1. YGaN2 (P3m1), +1.2% biaxial strain in the (0001) plane: DFT (PBEsol) lattice constant a 3.562 Å, c-axis length 5.370 Å, D_calc 5.252 g/cc, average nearest-neighbor distance ⟨d_NN⟩ 2.025 Å, shortest Y nearest-neighbour distance 2.162 Å, longest Y–neighbour distance in the first coordination sphere 2.313 Å
2. orthorhombic Ga3AsSb2 (Imm2, no. 44): WC calculated bandgap energy 0.00 eV
3. elemental bismuth-IV, ε_biax = +1.5% in the (100) plane: DFT (PBEsol) (remark: doubtful) E_strain 3.340 meV/atom
4. romarchite (tin(II) oxide), ε_biax = +2% in the (001) plane: r²SCAN+rVV10 lowest ω_opt(Γ) (< 0 if imaginary) 111.5 cm⁻¹
5. Sb6SSe4Te4, atomically thin sheet: DFT (PBEsol) (remark: doubtful) electron affinity χ 4.62 eV
6. KCu3VS4 (P-43m): revPBE lowest ω_opt(Γ) (< 0 if imaginary) 65.35 cm⁻¹
7. monoclinic Ta2TiVC4 (C2/m, no. 12), ε_[010] = -2%, uniaxial: DFT (PBEsol) DOS near E_F (about ±0.2 eV) 0.398 states/eV per atom, E_strain 6.718 meV/atom, σ_uniaxial (tensile > 0) -10.54 GPa
8. W2NbCN2 (Cm), Cm order with 44% unlike pairs: PET-OMat-S (machine-learned potential) formation energy from the elements -0.39 eV per atom
9. cubic TiLi2Al (Fm-3m, no. 225): RPBE lowest ω_opt(Γ) (< 0 if imaginary) 231.1 cm⁻¹
10. orthorhombic trilithium vanadate (Pmn2_1, no. 31): DFT (PBEsol) (remark: doubtful) average electron effective mass 6.95 mₑ
11. rhombohedral TiWCB (R3m, no. 160): WC calculated bandgap energy 0.00 eV
12. monoclinic Fe5Ni2 (C2/m, no. 12), ε_biax = +1.2% in the (001) plane: DFT (PBE) longest Fe–neighbour distance in the first coordination sphere 2.980 Å, ε_zz (z normal to the (001) plane) -0.799 %